Computed values

alpha-quartz SiO2, H_{i}-As_{Si}, net spin 1 μB at charge -1 and 0 μB at charge -2, in a metastable form at charge -1 | HSE06 + one-dimensional multiphonon theory (remark: one charge is never the lowest (negative U); the pair isn't bound at some charges; the repulsion is overstated; depends on where the coupling is taken; such values missed their lab check badly, and real capture can be far faster) | direct multiphonon-emission cross section for conduction-band electron capture at room temperature, q = -1: 2.8e-22 cm² | direct multiphonon-emission cross section for conduction-band electron capture at 150 K, q = -1: 1.2e-23 cm² | direct multiphonon-emission cross section for conduction-band electron capture at 450 K, q = -1: 1.2e-21 cm² | electron trapping coefficient at room temperature via direct multiphonon emission, trap charge state -1 prior to capture: 4.7e-15 cm³/s | Ea of the electron capture cross section around 300 K, defect initially in charge state -1: 0.10 eV
NH2/NH-terminated β-Si3N4(0001) with 6.0 NH2 nm⁻² and 6.0 NH nm⁻², N atom (in C10H24MoN3; bonded to 2 C and Mo) of the adsorbed product of the step N-H* + Mo(NtBu)2(NMe2)2 → N-Mo(NtBu)2(NMe2)* + HNMe2, coverage 0.67 per nm² | r2SCAN on r2SCAN+rVV10 geometries (remark: the product may have lower forms) | ground-state q_Bader(N): -1.23 e | N Bader charge (core-hole state, incl. hole charge): -1.17 e | change in adsorbate Bader electron population from the ground state to the core-hole state (overestimates electron transfer): 0.19
gaseous GeMe2Cl2, name: dichlorodimethylgermane | B2GP-PLYP-D3(BJ)//ωB97X-D3(BJ) (remark: not checked against measurements) | ionisation energy (vertical): 10.59 eV | adiabatic ionization potential: 10.06 eV | EA_ad: 0.58 eV | VDE of the anion: 2.61 eV
a vacancy of O in free-standing monolayer BiOCl | rev-vdW-DF2 (remark: one charge is never the lowest in HSE06 (negative U); such values missed their lab check) | transition level ε(2+/+) measured from the VBM: 1.96 eV | transition level ε(2+/+) measured down from the CBM: 0.79 eV | ε(+2/+1) − E_vac: -5.70 eV | transition level ε(+/0) measured from the VBM: 1.71 eV | transition level ε(+/0) measured down from the CBM: 1.04 eV | ε(+1/0) − E_vac: -5.95 eV
a-InGaZnO4, O atom (bonded to 4 Zn; 3.13 Å from the defect) at an O vacancy (charge 0; the missing O was bonded to 1 In, 1 Ga and 1 Zn; nearest metals Ga at 1.7 Å, Zn at 1.8 Å, In at 2.4 Å, Zn at 3.2 Å and In at 3.4 Å) | r2SCAN (remark: such values missed their lab check; a learned potential made the glass) | ¹⁷O quadrupolar coupling constant C_Q: -1.76 MHz | η (EFG): 0.70
Hf-doped wurtzite Al0.67Sc0.33N with Hf on 18.8% of cation sites and charge-compensating vacancies on 6.25% of cation sites, stress-free, one quasi-random Al20Sc16Hf9N48 cell | HSE06 on r2SCAN+rVV10 geometries (remark: this method missed its lab check) | calculated VBM–CBM gap (counting any defect levels): 2.8 eV
AlH(CH3)2 adsorbed on Al-terminated RuAl(100) precovered with 16.7 O per nm², 1.07 nm² cell | r2SCAN+rVV10//rev-vdW-DF2 (remark: the same calculation in rev-vdW-DF2 missed its lab check on clean surfaces; the surface itself rearranges; an adsorbed state may be short-lived; it may split as it lands; the layer has a lower arrangement that the search missed) | binding energy to the surface (negative if bound): -2.31 eV | ΔE_ads relative to the clean surface (positive = weaker adsorption): -0.07 eV
acid hydrolysis of the Si–O bond in the SiO2 cluster model Si(OH)F2-OSi(OH)3 by aqueous H3O⁺, 3 further explicit waters, etchant at 1 mol/L, associative path | LC-ωPBE-D3(BJ)/SMD//B3LYP-D4 (remark: this method missed its lab check; probably too high, as the hydronium must stay beside the bond) | Gibbs free energy barrier at 25 °C (largest rise from the reactants or any preceding minimum): 73.7 kJ/mol | log10 of the Eyring rate constant per bond (s⁻¹) at 25 °C and 1 M etchant: -0.1
normal Hf-O bond near the interface of a-HfO2 on a-InGaZn4O7, 1.7 Å into the amorphous HfO2 from interface 2, total charge 0, reaction: among the atoms of Hf-O + HF, a step that breaks In-F, Zn-F, Hf-O, Hf-O and O-H and forms Zn-O, O-H, Hf-F and Hf-F | r2SCAN + transition-state theory with a kT/h prefactor (remark: one path at one site in one model; a more direct path may be much lower; may include a change elsewhere in the stack; not checked against measurements) | log10 kf (kf in s⁻¹, ZPE-corrected) at 125 °C: -11.3 | log10 kf (kf in s⁻¹, ZPE-corrected) at 400 °C: -1.2 | log10 of the reverse-reaction rate per second with zero-point vibrational energy correction, 125 °C: 1.0 | log10 of the reverse-reaction rate per second with zero-point vibrational energy correction, 400 °C: 6.1
hexagonal wurtzite AlN containing boron on 8.33% of cation sites, arranged as whole columns along [0001], stress-free, Al44B4N48 cell | r2SCAN+rVV10 (remark: this method missed its lab check) | kt2 (electromechanical coupling): 6.3 %
a free-standing (110) film of 10 cation layers cut from rock salt (Fm-3m) MgO, 2×2 cell, with 3 H2O taken up on each face per 50 Å² cell | r2SCAN+rVV10 (remark: not checked against measurements; sensitive to the arrangement of H) | avg. O bond length (O CN = 4, higher-E_vac side): 1.95 Å | avg. O Bader charge (bound to 4 cations, higher-E_vac face): -1.62 e | mean bond length of OH with 2 nearest-neighbour cations at the face of higher vacuum energy: 1.99 Å | average net Bader charge of OH with 2 cation neighbors at the higher-vacuum-level surface: -0.83 e | mean bond length of OH with 3 nearest-neighbour cations at the face of higher vacuum energy: 2.04 Å | average net Bader charge of OH with 3 cation neighbors at the higher-vacuum-level surface: -0.86 e
gas-phase reaction Al(N(CH3)2)2(dmap) → Al(CH3N(CH3)CH2CH(CH2)O)(N(CH3)2) + HN(CH3)2, dmap: 1-dimethylamino-2-propoxide | RPBE//PBE0-D3(BJ) (remark: not checked against measurements) | enthalpy change for the reaction at 298 K: 147.6 kJ/mol
C–H bond cleavage in adsorbed 1,3-cyclohexadiene to give cyclo[CH2CHCHCHCHCH]* and H* on Rh(211), chd: 1,3-cyclohexadiene | harmonic transition-state theory on rev-vdW-DF2 (remark: this method missed its lab check on barriers) | lg(k_fwd/s⁻¹) at 200 °C: 9.5 | lg(k_fwd/s⁻¹) at 300 °C: 10.1 | lg(k_fwd/s⁻¹) at 400 °C: 10.5 | log10 kb (s⁻¹ per site, unit coverages) at 300 °C: 6.4 | log₁₀ of the surface reaction probability per collision from the gas phase at 300 °C: 0.0
gaseous TaF3(NH2)⁻, singlet, anion of: amidotrifluorotantalum | ωB97X-D3(BJ) | zero-point energy EZP: 0.831 eV | lowest harmonic wavenumber ν̃_min: 94 1/cm | highest harmonic frequency: 3687 1/cm
Al(Me-amd)(CH3)2* on mixed Al/Sc-terminated Al3Sc(111), Me-amd: N,N'-dimethylacetamidinate | optB88-vdW//rev-vdW-DF2 (remark: the same calculation in rev-vdW-DF2 missed its lab check on binding energies) | adsorption free energy in the harmonic approximation at 200 °C and 10 Pa: 0.27 eV | adsorption free energy in the harmonic approximation at 300 °C and 10 Pa: 0.61 eV | adsorption free energy in the harmonic approximation at 400 °C and 10 Pa: 0.95 eV
pair of neutral Sc and Mn atoms in vacuum, lowest electronic state found, the interaction energy over the bare nuclei's repulsion | scalar-relativistic r2SCAN (remark: not checked against measurements) | screening function of the repulsive pair potential at 1.8 Å: -0.000126 | screening function of the repulsive pair potential at 2 Å: -0.000213
gaseous MoF5(SMe), name: pentafluoro(methanethiolato)molybdenum | ωB97M-V//ωB97X-D3(BJ) | contribution of sulfur 3p atomic orbitals to the molecular orbital that loses an electron on vertical ionization: 67 % | contribution of molybdenum 4d atomic orbitals to the molecular orbital that loses an electron on vertical ionization: 13 % | contribution of fluorine 2p atomic orbitals to the molecular orbital that loses an electron on vertical ionization: 11 % | contribution of hydrogen 1s atomic orbitals to the molecular orbital that loses an electron on vertical ionization: 5 % | RMS radius of the vertically ionized orbital: 1.7 Å
NiSi thermal ALD (Ni(acac)2 → Si2H6) on Ni/Si-terminated NiSi(111), doses: 10 Pa for 2 s then 100 Pa for 10 s, with 5 s purges, acac: acetylacetonate | a mean-field microkinetic model on optB88-vdW//rev-vdW-DF2 (worse than guessing on published processes) (remark: this model missed its lab check; growth from the precursor alone may be false; the model has no sink for the precursor's carbon, so any that stays limits growth; saturation is unsure, as dense layers rebuild the surface; no growth of NiSi, with solid SiO2 favoured; that may be false, as this functional puts deposition too far uphill; not yet steady) | net areal density of Ni atoms added per cycle at 100 °C: 0.00 atoms/nm² | net areal density of Si atoms added per cycle at 100 °C: 0.026 atoms/nm² | net areal density of Ni atoms added per cycle at 400 °C: 0.00 atoms/nm² | net areal density of Si atoms added per cycle at 400 °C: 0.00 atoms/nm²
clean GaN(10-10), reaction AlCl3(g) → AlCl2* + Cl* (dissociative adsorption; AlCl2 goes to the Ga atom and Cl to the N atom) at two bonded surface atoms (bare Ga and bare N), 1.32 nm² cell | rev-vdW-DF2//r2SCAN+rVV10 (remark: not checked against measurements) | adsorption energy before reaction (negative if bound): -3.05 eV | energy change on going from the separated reactants to the product: 0.68 eV | energy of the product at the best site found, relative to the separated reactants: -3.21 eV
one H2S molecule on unsupported monolayer h-BN containing a four-vacancy cluster (one N site and its three first neighbors) with substitutional O at its 6 edge sites, in its physisorption well | HSE06-D3(BJ) on r2SCAN+rVV10 geometries | calculated zone-center energy gap in a periodic sheet of 68 atoms: 5.33 eV
4H-SiC [P63mc], V_{C}-V_{C}, 4H polytype, charge +1, spin 1/2, on the hexagonal site of C and the quasi-cubic site of C, about Cs symmetry, nucleus: C with 4 Si at 1.87 to 1.90 Å, 1.88 Å from the atom with the most spin, mean of 2 alike | HSE06 | isotropic ¹³C hyperfine coupling constant: 6.49 MHz | dipolar ¹³C hyperfine coupling constant T (A∥ = a_iso + 2T): 1.93 MHz | Voronoi spin population of the atom: 0.018 electrons | l = 0 projected spin population in the atom's PAW sphere: 0.001 electrons | site-projected net spin of p character (PAW sphere): 0.008 electrons
pseudomorphic tungsten on rhodium (111) | r2SCAN+rVV10 | minimum principal heteroepitaxial strain from its own bcc (110) lattice (positive for tension): -15.3 % | larger principal misfit strain relative to its own bcc (110) (tensile positive): 3.8 % | lattice mismatch strain of the film against fcc (111) at the same volume per atom (positive if the film is stretched): -4.9 %
acac-release step SiH3OC(CH3)(CHC(CH3)(O))* ⟶ acac* + SiH3* at the Mo(110) surface, acac: acetylacetonate | r2SCAN+rVV10//rev-vdW-DF2 (remark: the same calculation in rev-vdW-DF2 missed its lab check; it probably has a faster way to split) | transition-state energy referenced to the vapour-phase reactant: -4.65 eV
NH2 adsorbed on Ru(0001) precovered with 5.9 N per nm², 1.02 nm² cell | optB88-vdW//rev-vdW-DF2 (remark: the same calculation in rev-vdW-DF2 missed its lab check on clean surfaces) | ΔEf [NH3(g)/H2(g) reference]: -0.55 eV | ΔE_ads relative to the clean surface (positive = weaker adsorption): 0.18 eV